Calculated properties

## Sc$_{8}$MgAg$_{2}$ (C2/m, No. 12)
r²SCAN results
NN Sc–Ag separation: 2.83 Å
NN Sc–Mg separation: 2.99 Å

## Nb$_{5}$Ge$_{3}$C (P6$_{3}$/mcm, No. 193)
r²SCAN results
NN Nb–C separation: 2.22 Å
NN Nb–Ge separation: 2.68 Å

## Y$_{2}$TiRh$_{4}$Ge$_{3}$ (P$\bar{4}$m2, No. 115)
r²SCAN results
NN Rh–Ge separation: 2.44 Å
NN Ti–Rh separation: 2.53 Å
NN Y–Ge separation: 3.11 Å

## Zr$_{4}$CoPd (P4/mcc, No. 124)
r²SCAN results
NN Zr–Co separation: 2.69 Å
shortest Pd–Pd bond length: 2.73 Å

## Zr$_{2}$BS (R$\bar{3}$m, No. 166)
r²SCAN results
NN Zr–B separation: 2.41 Å
NN Zr–S separation: 2.69 Å

## C4H7NO6P2S2 (P-1)
r2SCAN+rVV10 results
NN H–O separation: 1.01 Å
NN H–N separation: 1.05 Å
NN C–H separation: 1.08 Å
NN C–N separation: 1.33 Å
NN P–O separation: 1.50 Å
NN C–S separation: 1.71 Å

## CaMgBi$_{2}$ (I4/mmm, No. 139)
r2SCAN+rVV10 results
NN Mg–Bi separation: 2.97 Å
shortest Bi–Bi bond length: 3.21 Å
NN Ca–Bi separation: 3.39 Å

## Tl$_{4}$MnI$_{7}$ (P2$_{1}$/m, No. 11)
r2SCAN+U+rVV10 results
NN Mn–I separation: 2.69 Å
NN Tl–I separation: 3.03 Å

## CsCdZnF$_{6}$ (Imma, No. 74)
r²SCAN results
NN Zn–F separation: 1.93 Å
NN Cd–F separation: 2.17 Å
NN Cs–F separation: 3.15 Å

## GdZn (Pm-3m)
r²SCAN results
NN Gd–Zn separation: 3.10 Å

## La$_{3}$Zn$_{3}$Ge (Imm2, No. 44)
r²SCAN results
NN Zn–Ge separation: 2.53 Å
shortest Zn–Zn bond length: 2.54 Å
NN La–Zn separation: 3.17 Å
NN La–Ge separation: 3.23 Å

## Cs2AgLuCl6 (Fm-3m)
r2SCAN+rVV10 results
NN Lu–Cl separation: 2.57 Å
NN Ag–Cl separation: 2.70 Å
NN Cs–Cl separation: 3.72 Å